Calculated properties

At the PET-OMat-S (machine-learned potential) level, CrGe₂Se₂S [Immm, No. 71] (remark: doubtful: the cell and its end members may not have kept one structure) shows an energy relative to the composition-weighted average of CrGe₂Se₃ and CrGe₂S₃ in their Immm forms of 10.35 meV/atom.